## a-InGaZnO4, O atom (neighbours Ga at 1.83 Å (which has 4 O), Zn at 1.97 Å (5 O), Ga at 2.00 Å (4 O); 2.43 Å from the defect) at interstitial H (charge -1; as H on metal; nearest metals Ga at 1.6 Å, Ga at 2.6 Å, In at 2.7 Å, Zn at 2.9 Å and Ga at 3.0 Å)
LAK ΔSCF on r²SCAN geometries results
remark: not checked against measurements; a learned potential made the glass; usually not the lowest form at this charge; without the cell's charged background, about 0.2 eV higher per unit of positive charge
O 1s XPS binding energy shift vs. the mean over O atoms in the defect-free film: -0.61 eV